DFT results

Calculations on the Zn_Al defect in wurtzite AlN (space group #186) (charge state -1) with PBEsol yield a Zn-N bond length (3 nearest N atoms) of 2.00 angstrom, a Zn–N stretching force constant for the 3 nearest N neighbors of 5.6 eV/Å², a d(Zn–N) for the 4th nearest N atom of 2.02 angstrom and a Zn–N stretching force constant for the 4th nearest N atom of 4.8 eV/Å².

Calculations on the Znᵢ defect in β-Si₃N₄ (charge state +2) with PBEsol yield a Zn-N bond length (3 nearest N atoms) of 2.19 angstrom.